{"formula": "monoclinic Al2InN3", "sg": "Cc, no. 9", "case": "substitutional O on the N site (O_N)", "xc": "a hydrogen-like model (on r2SCAN's band mass)", "remark": "a hydrogen-like estimate", "HSE06-calculated depth ΔE of the deepest defect level from the closer of Ec and Ev [eV]": 0.04, "HSE06 depth of the O donor level below the CBM [eV]": 0.04}